Computed values

crystal  symmetry  case  theory  remark  result
Pb2FeTaO6  Amm2, no. 38  neutral missing O atom (next to 2 Ta), 30-atom cell  HSE06  not the ground state  computed width of the largest electronic gap close to E_F 1.213 eV; computed HOMO-LUMO energy gap ΔE_HL 1.213 eV; cell spin magnetic moment 13 μB; maximum site-projected spin moment 4.061 μB
Fe2Pd8Al  C2/m  -  r2SCAN  -  cell volume per atom 14.4 Å³/atom
VMnRuCo  F-43m, no. 216  (1 1 0)-oriented surface, 8.2 Å film  LDA  doubtful: it includes the strain energy of another functional's geometry  specific surface energy 3.00 J/m2
RbCuMnTe2  Imm2, no. 44  neutral missing Mn atom, 30-atom cell  PBEsol  doubtful: it relaxed to a cell whose proportions differ from the given one's by over 8%  computed width of the largest electronic gap close to E_F 0.320 eV; computed HOMO-LUMO energy gap ΔE_HL 0.000 eV
TiCu2Al  Fm-3m  Re substituting for Ti, 1 in 8  LDA  doubtful: it includes the strain energy of another functional's geometry  ΔE_sub 2.75 eV
Hf3Pd2NiGaAl2  -  (010)-oriented film, about 12 Å thick ({10-10} on the underlying hexagonal axes), with Cu for the outermost Pd  HSE06  -  work function Φ 3.94 eV
Sc4Ir3Ag  R-3m, no. 166  -  TASK  -  electronic density of states near the Fermi level (within about 0.4 eV) 0.419 states/eV per atom
ordered Zr2.5Ti0.5Pd5  I4mm, no. 107  -  PBEsol  doubtful: the cell and its end members may not have kept one structure  energy of mixing ΔE_mix (reference states: Ti3Pd5 and Zr3Pd5, both in space group P4/mmm) 4.779 meV atom⁻¹
V5Co8  R-3m  (10-11) surface, 7.8 Å film  PET-OMat-S (machine-learned potential)  -  specific surface energy 2.63 J/m2
YIn7  Fm-3m, no. 225  -  r2SCAN+D3(BJ)  -  electronic density of states near the Fermi level (within about 0.4 eV) 0.460 states/eV per atom
ordered InGa0.5Al0.5Se3  C2/c, no. 15  -  LDA  -  computed smallest direct gap 0.498 eV
Sc4FeCo3  -  (100)-oriented film, about 9 Å thick ({110} on the underlying cubic axes), with Ir for the outermost Co  r2SCAN  -  computed E_gap 0.00 eV
BC8 Si  -  substitutional Na, 1 in 64  LDA  doubtful: it includes the strain energy of another functional's geometry  ΔE_sub 1.81 eV
ordered HgSn0.5Si0.5As2  I-4, no. 82  (1 0 0)-oriented surface, 6.0 Å film  r2SCAN  -  mean NN distance 2.509 Å; slab thickness between the outermost nuclei 5.987 Å; minimum atomic pair distance r_min 2.388 Å
Ti2NbGe6  C222, no. 21  (0 0 1)-oriented surface, 20.2 Å film  r2SCAN+D3(BJ)  -  specific surface energy 2.04 J/m2
CsAgBr2Cl  I4/mmm, no. 139  neutral missing Cl atom, 30-atom cell, from the pure elements  LDA  doubtful  defect formation enthalpy ΔH_f 1.38 eV
Ir4CuAl5  P4/mmm, no. 123  Fe replacing Cu, 1 in 4  r2SCAN  -  a-axis lattice constant 2.964 Å; unit-cell edge length c 15.11 Å; ⟨d⟩ from the doped site to its 8 NNs 2.521 Å; volumetric strain based on volume per atom -0.317 %
PtBiSe  P213, no. 198  (0 0 1)-oriented surface, 12.9 Å film  PBEsol  -  electronic density of states near the Fermi level (within about 0.2 eV) 0.365 states/eV per atom
PdAg4Zn5  P4/mmm, no. 123  (1 0 1)-oriented surface, 9.1 Å film  r2SCAN  -  mean NN distance 2.626 Å; slab thickness between the outermost nuclei 8.217 Å; minimum atomic pair distance r_min 2.495 Å
VW  P4/nmm, no. 129  (1 0 0)-oriented surface, 9.2 Å film  r2SCAN+SOC  doubtful: it includes the strain energy of another functional's geometry  specific surface energy 3.66 J/m2
Hf2Ir  I4/mmm, no. 139  -  SG4  -  cell volume per atom 18.2 Å³/atom
CaTiIr2Ge  I-4m2, no. 119  neutral Ti antisite on the Ca site, 25-atom cell  PBEsol  -  electronic density of states near the Fermi level (within about 0.4 eV) 0.659 states/eV per atom
BiSb2GaTe6  P1  neutral Te vacancy (next to 2 Ga), 30-atom cell  HSE06+D3(BJ)  -  computed width of the largest electronic gap close to E_F 0.432 eV; computed HOMO-LUMO energy gap ΔE_HL 0.432 eV
Pd6Au2Ag  C2/m, no. 12  -  r2SCAN  -  minimum atomic pair distance r_min 2.770 Å